[DFT-r2SCAN] K2MnH6 [Fm-3m, No. 225] (remark: doubtful): hole mass (harmonic mean over directions) = 3.063 m_e
[TM] KNa2H3Cl6 [C2/m, No. 12] (remark: doubtful): hole mass (harmonic mean over directions) = 1.358 m_e
[HLE16] PdTl2F6 [P-3m1, No. 164]: hole mass (harmonic mean over directions) = 2.445 m_e
[DFT (LDA)] Ba2SiTe4 [Ama2, No. 40] (remark: doubtful): hole mass (harmonic mean over directions) = 1.519 m_e
[r2SCAN+D3(BJ)] WSSe [Pnnm], sheet, 2 layers: hole mass (harmonic mean over directions) = 1.059 m_e
[MS-PBEl] Cs2In2As2O [C2/m, No. 12] (remark: doubtful): hole mass (harmonic mean over directions) = 0.492 m_e